1. Ag2In5 in #139, Cd substituting for In (site 2 of 3), 1 in 25: GGA-PBEsol substitution energy 0.0 eV
2. Mo4AlGeC2 in P-6m2, Sb substituting for Ge, 1 in 4: r²SCAN substitution energy 0.9 eV
3. MgVO3 in Cmcm, Bi substituting for V, 1 in 8: r²SCAN substitution energy 5.2 eV
4. Sc3As2Te in #194, P substituting for Te, 1 in 8: N12 (remark: doubtful: it includes the strain energy of another functional's geometry) substitution energy 0.1 eV
5. ordered In0.75Ga0.25Bi in #215, Ge substituting for Ga, 1 in 4: PET-OMat-S (machine-learned potential) substitution energy 0.3 eV
6. In2Ga5P3Sb4 in #8, O substituting for P (next to 4 In), 1 in 9: r2SCAN+D4 substitution energy -0.7 eV
7. Fr2AgGaF6 in Fm-3m, Pb substituting for Ga, 1 in 4: GGA-PBEsol substitution energy 2.4 eV
8. Mg2Zn5Te7 in Imm2, Al substituting for Zn (site 2 of 3), 1 in 10: r2SCAN+SOC (remark: doubtful: it includes the strain energy of another functional's geometry) substitution energy 1.4 eV